| compound | case | method | remark | intrinsic activation energy of the surface step, from the adsorbed reactant [eV] |
|---|---|---|---|---|
| reaction Ru(CH3C(CH2)CHC(CH2)CH2)(EtCp)* → Ru(EtCp)* + CH3C(CH2)CHC(CH2)CH2* on Ru(10-15) | - | optB88-vdW//rev-vdW-DF2 | the same calculation in rev-vdW-DF2 missed its lab check | 0.14 |
| reaction MoO(acac)2(OH)* → MoO2(acac)2* + H* on Mo(321) | acac: acetylacetonate | rev-vdW-DF2 | this method missed its lab check | 0.80 |
| CH₂C(O)CHCHCHCH(ads) → CH₂C(O)CHCCHCH(ads) + H(ads) on the Rh(111) surface | - | rev-vdW-DF2 | this method missed its lab check | 0.48 |
| the reaction H2* → 2 H* on Ir(111) precovered with 16.5 Si per nm² | 1.03 nm² cell | optB88-vdW//rev-vdW-DF2 | the same calculation in rev-vdW-DF2 missed its lab check on clean surfaces' barriers; the surface itself rearranges; the layer has a lower arrangement that the search missed; the layer is metastable | 0.79 |
| dissociation of adsorbed SiH₄ into adsorbed SiH₃ and H on the Si-terminated (111) surface of C54-phase TiSi₂ with 8.8 preadsorbed Si atoms per nm² | surface cell area 1.36 nm² | RPBE//rev-vdW-DF2 | the reactant is unbound in this method, so this means little | 0.98 |
| surface reaction CH₃CH(CH₃)NC(CH₃)(O)NCH(CH₃)CH₃_ads → CH₃CH(CH₃)NC(CH₃)O_ads + CH₃CH(CH₃)N_ads over Cu(111) | - | RPBE//rev-vdW-DF2 | - | 0.26 |
| the reaction COH* → OH* + C* on Si-terminated tetragonal MoSi2(112) | - | RPBE//rev-vdW-DF2 | - | 1.20 |
| reaction cyclo[C(CH2CH3)(Si)CHCHCHCH]* → (EtCp)* + Si* on Si-terminated NiSi2(111) | - | rev-vdW-DF2 | this method missed its lab check | 0.85 |
| splitting of adsorbed CH into adsorbed carbon and adsorbed H on Al-terminated Al₃Ti(110) | - | optB88-vdW//rev-vdW-DF2 | the same calculation in rev-vdW-DF2 missed its lab check | 1.19 |
| the reaction NO* → N* + O* on Al/Ni-terminated NiAl(110) | - | RPBE//rev-vdW-DF2 | - | 0.35 |
| the reaction CH3NH* → CH2NH* + H* on N/Ti-terminated TiN(100) | - | r2SCAN+rVV10//rev-vdW-DF2 | the same calculation in rev-vdW-DF2 missed its lab check; the top lies below the separated reactants or products | 1.07 |